Simulation summary

Q: What does r²SCAN+rVV10 with HSE06 band edges give for substitutional zirconium on the praseodymium site in PrErH2Cl4 (space group P-6m2) (atomic chemical potentials pinned by the products of host decomposition)?
A: The E_form (EF at midgap) is 1.07 eV.